O vacancy near the Si(001)/SiO2 boundary (model no. 3), distance to interface 1 = 5.6 Å, in a-SiO2, Si coordination number 2
functional: HISS
remark: one site in one model; one charge is only metastable; not converged with the cell's size; the same calculation in HSE06 missed its lab check
transition level above valence band of Si (+1/0): -1.32 eV

nitrogen vacancy near the interface of silicon (001) with Si4O5N2, distance to interface 2 = 3.7 Å, in a-Si4O5N2, Si coordination number 3
functional: TASK
remark: one site in one model; one charge is only metastable; the defect moves or rebonds away from this site; the same calculation in HSE06 missed its lab check
transition level above valence band of Si (+1/0): 1.72 eV
transition level above valence band of Si (+1/-1): 1.25 eV

O vacancy near the interface of HfO2 on SiO2 on Si(001), bottom Si(001)/a-SiO2 interface #4, 0.9 Å into the a-SiO2, site bonded to 2 Si
functional: HSE06
remark: one site in one model; a metastable level; not converged with the cell's size; this method missed its lab check
transition level above valence band of Si (+2/+1): 0.29 eV
transition level below conduction band of Si (+2/+1): 0.84 eV
transition level above valence band of amorphous HfO2 (+2/+1): 3.50 eV
transition level below conduction band of amorphous HfO2 (+2/+1): 2.05 eV
transition level above valence band of amorphous SiO2 (+2/+1): 4.08 eV
transition level below conduction band of amorphous SiO2 (+2/+1): 3.40 eV

an N vacancy near the interface of Si3N4 on Si(001), 0.2 Å into the amorphous Si3N4 from interface 2, at a site bonded to 3 Si
functional: TASK
remark: one site in one model; one charge is only metastable; the same calculation in HSE06 missed its lab check
transition level above valence band of Si (+3/+2): -0.20 eV

near-interfacial V_Si center in a HfO2-on-Si(001) stack, on the Si side, 1.7 Å from interface 1 (HfO2 on the top (001) face of Si), site with 4 Si nearest neighbors
functional: TASK
remark: one site in one model; the carrier is trapped on other atoms nearby; not converged with the cell's size; the same calculation in HSE06 missed its lab check
transition level above valence band of Si (-1/-2): 0.90 eV

O vacancy near the interface of Hf0.5Zr0.5O2 on SiO2 on Si(001), 0.1 Å into the amorphous SiO2 from interface 3, the second interface of SiO2 with Hf0.5Zr0.5O2, at a site bonded to 2 Hf + 1 Zr
functional: TASK
remark: one site in one model; the same calculation in HSE06 missed its lab check
transition level above valence band of Si (+1/0): 0.31 eV

oxygen vacancy near the interface of silicon (001) with Si2N2O, distance to interface 2 = 2.8 Å, in a-Si2N2O, Si coordination number 2
functional: r2SCAN
remark: one site in one model; one charge is only metastable; the same calculation in HSE06 missed its lab check
transition level above valence band of Si (+2/0): -0.01 eV
transition level above valence band of Si (+1/0): -0.42 eV

a Si dangling bond (backed by two Si and one O) with P in place of the Si near the interface of Al2O3 on Si(001), 0.6 Å into the Si from interface 2, the lower (001) face of Si against Al2O3
functional: HISS
remark: one site in one model; the same calculation in HSE06 missed its lab check
transition level above valence band of Si (0/-1): 0.22 eV
transition level above valence band of Si (-1/-2): 1.22 eV